DFT results

We ran SevenNet-l3i5 (machine-learned potential) on HfAs2 in P4/nmm and found that its formation enthalpy is -0.77 eV/atom.